Calculated properties

Boltzmann equation in the hybrid HSE06 gives beta-LaSc3(BO3)4 (temperature: 100) a mean lattice thermal conductivity at 100 K by the Boltzmann equation in HSE06 of 12.92 W/(m K), a lattice thermal conductivity in its worst direction at 100 K by the Boltzmann equation in HSE06 of 12.35 W/(m K), a ratio of the best direction's lattice thermal conductivity to the worst's at 100 K by the Boltzmann equation in HSE06 of 1.14, a mean width of the phonons, as a share of their frequency, at 100 K by the Boltzmann equation in HSE06 of 0.50 % and a share of the lattice thermal conductivity that is tunnelling between modes at 100 K by the Boltzmann equation in HSE06 of 0.87 %.